Simulation summary

Formula, Space group, Functional, net magnetization [μB/atom]
mazorite (Ba3(PO4)2), -, DFT (r2SCAN), 0.0
rhombohedral B4C, "R-3m, rhombohedral", DFT (r2SCAN), 0.0